Simulation summary

Within r²SCAN, V5Pt3N (P63/mcm) is found to have a magnetization M of 0.00 μ_B/atom.
CoPd2AuSn4 (P2/m) was studied in r²SCAN, where its magnetization M equals 0.00 μ_B/atom.
Cs2CoF5 (Fmm2) was studied in r²SCAN, where its magnetization M equals 0.50 μ_B/atom.
Within HSEsol, vacancy-ordered double perovskite Cs2PtCl6 (Fm-3m) is found to have a magnetization M of 0.00 μ_B/atom.
Li3TiCl6 (P2/m) was studied in r²SCAN, where its magnetization M equals 0.00 μ_B/atom.
Sc3GeC (Pm-3m) was studied in r²SCAN, where its magnetization M equals 0.00 μ_B/atom.
double perovskite Ca2CrOsO6 was studied in r2SCAN+U, where its magnetization M equals 0.00 μ_B/atom.
Cs2PbHgCl6 (P21/c) was studied in r2SCAN+rVV10, where its magnetization M equals 0.00 μ_B/atom.
Cs2LaBiTe4 (R-3m) was studied in HSE06+D3, where its magnetization M equals 0.00 μ_B/atom.
MgH2P2O5 (P-4) was studied in GGA-PBE, where its magnetization M equals 0.00 μ_B/atom.
Within HSE06+D3, BiSeI (bismuth selenoiodide) (Pnma) is found to have a magnetization M of 0.00 μ_B/atom.
Li7Rh (I41/amd) was studied in r²SCAN, where its magnetization M equals 0.00 μ_B/atom.
Within r²SCAN, Ca2SiB2O7 (P21) is found to have a magnetization M of 0.00 μ_B/atom.
Within r²SCAN, NaMoOF2 (Imma) is found to have a magnetization M of 0.00 μ_B/atom.
LiAg(OH)2 (C2) was studied in HSE, where its magnetization M equals 0.00 μ_B/atom.
YFeN2 (P4/mmm) was studied in r²SCAN, where its magnetization M equals 0.00 μ_B/atom.
Ac2NiMnO6 (R-3) was studied in r²SCAN, where its magnetization M equals 0.50 μ_B/atom.
Within r²SCAN, CuMn4Ge3O12 (P1) (remark: the magnetic order is undecided) is found to have a magnetization M of 0.14 μ_B/atom.
Within r²SCAN, Ca2Au2Pb (P4/mbm) is found to have a magnetization M of 0.00 μ_B/atom.
Within HSE, FeOsCl8 (Immm) is found to have a magnetization M of 0.00 μ_B/atom.
Within r²SCAN, BaZrO3 (barium zirconate) (P63/mmc) is found to have a magnetization M of 0.00 μ_B/atom.
Within r²SCAN, Rb2GeF6 (P-3m1) is found to have a magnetization M of 0.00 μ_B/atom.
Eu4RhPt3 (Pmm2) was studied in r²SCAN, where its magnetization M equals 3.37 μ_B/atom.
ErB3O6 (P21) was studied in GGA-PBE (remark: 4f moments left out), where its magnetization M equals 0.00 μ_B/atom.
Within r²SCAN, BaCoO2 (Cmce) is found to have a magnetization M of 0.00 μ_B/atom.
Within GGA-PBE, Mg8Pd (I4/mmm) is found to have a magnetization M of 0.00 μ_B/atom.
GdAuGe (P-6m2) was studied in r²SCAN, where its magnetization M equals 0.00 μ_B/atom.
MnFeO3(OH) (Pc) was studied in r2SCAN+U, where its magnetization M equals 0.00 μ_B/atom.
Within r²SCAN, SrNi4PtSb3 (Amm2) is found to have a magnetization M of 0.00 μ_B/atom.
Within r²SCAN, Lu2Tl (P63/mmc) (remark: the magnetic order is undecided) is found to have a magnetization M of 0.23 μ_B/atom.
MgNi4Cu (F-43m) was studied in GGA-PBEsol, where its magnetization M equals 0.00 μ_B/atom.
Sc2Ti2B5C (Cmcm) was studied in r²SCAN, where its magnetization M equals 0.00 μ_B/atom.